crystal	case	functional	remark	result
near-interface Se vacancy with one extra F atom in the a-Al2O3/1L WSe2 stack	1.6 Å into the monolayer WSe2 from interface 1	HISS	one site in one model; one charge is only metastable; includes a wider rearrangement of the stack; the same calculation in HSE06 missed its lab check	energy separation from the monolayer WSe2 VBM up to the (0/-1) transition level -0.08 eV
interstitial H atom close to the interface of amorphous HfO2 with single-layer WSe2	5.6 Å into the amorphous HfO2 from interface 2, bonded to 1 O at charge +1, bonded to 3 Hf at charge -1	HISS	one site in one model; one charge is only metastable; the same calculation in HSE06 missed its lab check	energy separation from the monolayer WSe2 VBM up to the (+1/0) transition level 3.66 eV; energy separation from the monolayer WSe2 VBM up to the (0/-1) transition level -0.13 eV